| Formula | Symmetry | Case | Functional | Remark | Result |
|---|---|---|---|---|---|
| tetragonal Br1 I5 Rb2 Ti1 | I4mm, No. 107 | - | HSE06 hybrid DFT | - | theoretical max. energy gap near E_F 1.854 eV; theoretical HOMO-LUMO gap 1.854 eV |
| tetragonal Au2 Si2 Y1 | I4/mmm, No. 139 | Ge on the Si site (Ge_Si), 1-in-10 replacement | DFT-LDA | doubtful: it includes the strain energy of another functional's geometry | substitution energy E_sub 0.3 eV |
| rhombohedral Co1 Rh2 Ru1 | R-3m, No. 166 | (11-20) face, t_film = 5.3 Å | r2SCAN meta-GGA | - | density of states within about 0.2 eV of the Fermi energy 1.302 states/eV per atom; DOS spin polarization near E_F -8.45 %; largest on-site spin moment 2.203 Bohr magnetons |
| Pb4SnS5 | I4/m | - | PET-OMat-S (machine-learned potential) | - | lowest zone-centre optic mode frequency (negative when imaginary) -82.49 cm⁻¹ |